Computed values

Calculations on rocksalt ZrN [Fm-3m] (-1.6% biaxial strain in the (110) plane) with AM05 yield an electronic density of states near the Fermi level (within about 0.2 eV) of 0.324 states/eV per atom and a ⟨vF⟩ of 10.20 10⁵ m/s. With DFT (PBEsol), we obtain for Au3Ag [Pmm2] an electronic density of states near the Fermi level (within about 0.2 eV) of 0.336 states/eV per atom and a ⟨vF⟩ of 9.986 10⁵ m/s. With HISS, we obtain for cubic NbFe4Pd [F-43m] an electronic density of states near the Fermi level (within about 0.2 eV) of 0.484 states/eV per atom, a spin polarisation of the electronic states near the Fermi level of -23.25 % and a largest local magnetic moment (spin contribution) of 3.074 μ_B. Calculations on trigonal Pd2Mg3 [P-3m1] with DFT (PBEsol) yield an electronic density of states near the Fermi level (within about 0.2 eV) of 0.378 states/eV per atom, a GH of 31.73 GPa, a VRH-averaged elastic modulus E of 83.45 GPa, a c11 of 115.4 GPa, a c12 of 60.09 GPa and a c13 of 47.11 GPa. Calculations on Ba2YO4 [I4/mmm] (on the lattice of Ba2InO4) with HSEsol yield an electronic density of states near the Fermi level (within about 0.2 eV) of 0.782 states/eV per atom. Calculations on V3Nb3Pt2 [Pmm2] with r²SCAN+D3(BJ)-ATM yield an electronic density of states near the Fermi level (within about 0.2 eV) of 1.359 states/eV per atom. Calculations on tetragonal V4CrMn [P4/mmm] with DFT (r2SCAN) yield an electronic density of states near the Fermi level (within about 0.2 eV) of 0.833 states/eV per atom. Calculations on tetragonal PtPdSn4 [P4/mmm] with DFT (r2SCAN) yield an electronic density of states near the Fermi level (within about 0.2 eV) of 0.326 states/eV per atom. With DFT (r2SCAN), we obtain for orthorhombic ScAuC2 [Amm2] (on the lattice of ScNiC2) an electronic density of states near the Fermi level (within about 0.2 eV) of 0.224 states/eV per atom, a ⟨vF⟩ of 4.576 10⁵ m/s, an isotropically averaged Drude plasma energy of 3.629 eV and a direction-averaged ρλ of 19.97 10⁻¹⁶ Ω m². Calculations on rhombohedral MgLuCu3Ag [R3m] (on the lattice of MgScCu3Ag) with optB86b-vdW yield an electronic density of states near the Fermi level (within about 0.2 eV) of 0.491 states/eV per atom. Calculations on Nb5Ga [P2/m] with r²SCAN+D3(BJ) yield an electronic density of states near the Fermi level (within about 0.2 eV) of 0.829 states/eV per atom. Calculations on tetragonal V6WPt [I4/mmm] with optB88-vdW yield an electronic density of states near the Fermi level (within about 0.2 eV) of 0.747 states/eV per atom. Calculations on Ta5Pd2 [I4/mmm] with SOGGA yield an electronic density of states near the Fermi level (within about 0.2 eV) of 0.819 states/eV per atom. With DFT (r2SCAN), we obtain for monoclinic TaMoGe2Si2 [C2/m] an electronic density of states near the Fermi level (within about 0.2 eV) of 0.265 states/eV per atom, an isotropically averaged Drude plasma energy of 4.119 eV and a direction-averaged ρλ of 18.09 10⁻¹⁶ Ω m². Calculations on D022 TaAl3 [I4/mmm] with PBEsol+SOC yield an electronic density of states near the Fermi level (within about 0.2 eV) of 0.165 states/eV per atom and a ⟨vF⟩ of 3.092 10⁵ m/s. With DFT (r2SCAN), we obtain for hexagonal Sc2Sn [P63/mmc] (on the lattice of Ti2Sn) an electronic density of states near the Fermi level (within about 0.2 eV) of 1.190 states/eV per atom, an isotropically averaged Drude plasma energy of 3.860 eV, an intraband plasma frequency ωp (E ∥ ab) of 2.738 eV, a c-axis unscreened plasma energy of 5.451 eV, a direction-averaged ρλ of 10.36 10⁻¹⁶ Ω m² and a basal-plane ρλ of 18.79 10⁻¹⁶ Ω m².